Calculated properties

Meep, on r2SCAN predicts that intermetallic Sc2Mg2Hf [I4/mmm] has a wire-grid extinction ratio at 193 nm of 7.1 dB and a wire-grid transmittance at 193 nm of 23 %.

r2SCAN+rVV10 gives Ag2WSe4 [I-42m] a density of 6.38 g/cm³, an energy above competing phases of 94 meV/atom and a cohesive energy of 3.88 eV/atom.

r2SCAN+rVV10 predicts that the (010) face of barium silver tin sulfide (BaAg2SnS4) [I222] has a surface energy of 0.44 J/m².

strained cells' levels (r2SCAN, without spin-orbit coupling) predicts that Cu2Cd3(PO4)4 [P1] has an electrons' deformation potential of 1.1 eV.

r2SCAN+rVV10 predicts that ordered Ga0.75Al0.25P [P-43m] has a shear modulus of 56 GPa and a Young's modulus of 139 GPa.

r2SCAN+rVV10 predicts that rock-salt SrTe [Fm-3m] has a lattice thermal conductivity along a at 300 K by the Boltzmann equation in r2SCAN of 11.19 W/(m K), a lattice thermal conductivity along b at 300 K by the Boltzmann equation in r2SCAN of 11.19 W/(m K), a lattice thermal conductivity along c at 300 K by the Boltzmann equation in r2SCAN of 11.19 W/(m K), a free path beyond which half of the heat is carried at 300 K by the Boltzmann equation in r2SCAN of 33.8 nm, a mean lattice thermal conductivity with one isotope of each element at 300 K by the Boltzmann equation in r2SCAN of 11.64 W/(m K) and a share of the heat-carrying phonons' scattering that is by four-phonon collisions at 300 K by the Boltzmann equation in r2SCAN of 16.2 %.

hybrid DFT (HSE06) predicts that CuMgInTe3 [C2221] (temperature: 300) has a lattice thermal conductivity along c at 300 K by the Boltzmann equation in HSE06 of 6.79 W/(m K).

DFT (r2SCAN) gives NaSi [C2/c] a shear modulus of 11 GPa and a Young's modulus of 28 GPa.